| Formula | Case | Method | Remark | Ionization energy [eV] |
|---|---|---|---|---|
| GeSb2Te4 | sheet, +4% uniaxial strain along a shortest lattice vector | rSCAN | doubtful | 4.8 |
| Sb2OS2 | sheet, +4.8% uniaxial strain in its plane, at right angles to a shortest lattice vector, other dimensions held | hybrid DFT (HSE06) | - | 5.9 |
| GeSSe | sheet, +0.8% biaxial strain in its plane | DFT (r2SCAN) | doubtful | 6.1 |
| Hf1 Se1 Te1 | two-dimensional (2D) nanosheet, +2.4% biaxial strain in its plane | HSE03 | doubtful | 5.2 |
| Sb2 Sn1 Te4 | two-dimensional (2D) nanosheet | DFT (r2SCAN) | - | 4.9 |
| ScInSe3 | sheet | RPBE | doubtful | 4.8 |
| Sb1 Sc1 Se2 Te1 | two-dimensional (2D) nanosheet, +1% biaxial strain in its plane | HSEsol | doubtful | 6.5 |
| Hf1 Se6 Sn1 Zr1 | two-dimensional (2D) nanosheet | DFT (LDA) | - | 6.0 |